Compound & Space group & System & Functional & Remark & Result \\
\hline
Al1 Ga1 In2 S6 & Cm & - & PBE+D3 & - & hole conductivity effective mass (directional harmonic mean) 1.226 m₀ \\
hexagonal MoN$_2$Zr & P-6m2, #187 & - & PBE & - & density of electronic states g(E) within roughly 0.2 eV on either side of the Fermi level 0.421 states/eV per atom; avg. Fermi velocity v$_F$ 2.431 10⁵ m/s \\
rhombohedral cesium lead chloride & R3m, #160 & biaxially strained by -0.5% in the (0001) plane & r²SCAN & - & calculated minimum direct band gap 2.304 eV \\
rhombohedral Mo$_6$NiSe$_8$ & R-3, #148 & - & PBEsol & - & calculated density 7.419 g cm⁻³; mean nearest-neighbour distance 2.468 angstrom; a 9.521 angstrom; unit-cell edge length c 10.83 angstrom; average of the 2 shortest interatomic distances from the Ni site 2.268 angstrom \\
tetragonal As$_3$CsSn$_4$ & P4/mmm, #123 & - & PET-MAD-S 1.6 (machine-learned potential) & doubtful: it relaxed to a cell whose proportions differ from the given one's by over 8% & elastic stiffness c11 29.42 GPa; elastic stiffness c12 34.05 GPa; elastic stiffness c13 16.78 GPa; elastic stiffness c33 34.69 GPa; elastic stiffness c44 4.88 GPa \\
tetragonal Al$_3$Cu & P4/mmm, #123 & - & PBE & - & V/N 15.1 Å^3/atom \\
Ga2CO & P3m1 & - & PBEsol & - & density of electronic states g(E) within roughly 0.2 eV on either side of the Fermi level 0.123 states/eV per atom \\
cubic K2PtBr6 & Fm-3m & +1.2% shear strain between [110] and [001] & PBE & doubtful & hole conductivity effective mass (directional harmonic mean) 1.222 m₀ \\
trigonal Cl$_2$CuNa & P3m1, #156 & - & PBE+SOC & - & V/N 24.3 Å^3/atom \\
trigonal ordered Sn$_{0.2}$Si$_{0.8}$C & P3m1, #156 & - & GFN1-xTB (tight binding) & - & calculated energy gap 1.85 eV \\
trigonal vanadium disulfide & P-3m1, #164 & - & r2SCAN+rVV10 & - & density of electronic states g(E) within roughly 0.2 eV on either side of the Fermi level 0.734 states/eV per atom; avg. Fermi velocity v$_F$ 3.077 10⁵ m/s \\
ZnSnN2 & P3m1 & - & PBE & - & V/N 14.1 Å^3/atom \\